PBEsol on HSE06 geometries gives a complex of N incorporated on the O sublattice and a H interstitial defect in monoclinic hafnium oxide (charge +1, spin 1/2, on the O site with 3 Hf at a mean 2.08 Å, about C1 symmetry, nucleus: Hf with 6 O at 2.05 to 2.24 Å and 1 N at 2.17 Å, 2.17 Å from the atom with the most spin) (remark: this charge is never the stable one; the isotropic part lacks core polarization) a ¹⁷⁷Hf Fermi contact hyperfine interaction of -14.8 MHz and a ¹⁷⁷Hf dipolar HFC A_dip (A∥ = A_iso + 2A_dip) of 0.49 MHz.